DFT results

A chlorine-on-selenium substitution in trigonal Ag3RbSe2 (#164) (1 out of 12) was studied in HSE06, where its substitution energy E_sub equals 0.89 eV.
The (100) facet of monoclinic GaInTe3 (#5) (12.8-Å-thick slab) was studied in HSE06, where its electron affinity (EA) equals 4.37 eV.
An antimony-on-cobalt substitution in melilite-type CoSr2Ge2O7 (1 out of 4) was studied in SOGGA (remark: doubtful: it includes the strain energy of another functional's geometry), where its substitution energy E_sub equals 0.40 eV.
Within r2SCAN, the (010) facet of orthorhombic Al2GaCuRh2Hf3 (#38) (18.5-Å-thick slab) is found to have a calculated band-gap energy of 0.00 eV.
An osmium-on-cobalt substitution in orthorhombic NiCoCa2N2 (#47) (1 out of 4) was studied in r2SCAN (remark: doubtful), where its total spin magnetic moment of the cell equals 5.7 μ_B.
Within r2SCAN+D3(BJ), monoclinic Ga2In2Se5Te (#8) is found to have a mean spacing of neighbouring layers of 9.811 angstrom.
Within HSE06, the (100) surface of YPt2Si (Pnma) (10.9 Å film) is found to have a D(E) averaged from about 0.2 eV below to about 0.2 eV above E_F of 0.440 states/eV per atom.
Neutral antisite selenium on the silicon sublattice in tetragonal ThSiSe (#139) (30-atom host supercell) was studied in HSE06 (remark: doubtful), where its D(E) averaged from about 0.4 eV below to about 0.4 eV above E_F equals 0.154 states/eV per atom.